{"formula": "InSbGaAl2As5", "sg": "Cm", "xc": "PET-MAD-S 1.6 (machine-learned potential)", "remark": "doubtful: the cell and its end members may not have kept one structure", "mixing enthalpy with respect to Cm In2GaAl2As5 and Cm Sb2GaAl2As5 [meV atom⁻¹]": 35.40}